formula & symmetry & case & method & result \\
\hline
Cs2TeOF4 & Cmcm & Bi substituting for Te, 1 in 4 & HLE17 & total spin magnetic moment of the cell 1.02 μB; highest spin moment of any atom 0.800 μB \\
rhombohedral MoNiF6 & R-3 & Mo_Ni⁰, supercell of 32 atoms & r2SCAN meta-GGA & mean outward relaxation of the nearest neighbours around the defect 0.036 Å; maximum host-atom displacement Δr_max 0.159 Å \\